the H-transfer step from adsorbed CCHC(C)CHO to the Ru(10-11) surface, CCHC(C)CHO* → CCHC(C)CO* + H* was studied in optB88-vdW//rev-vdW-DF2 (remark: not checked against measurements), where its reaction energy at infinite separation of the adsorbed species equals 0.19 eV.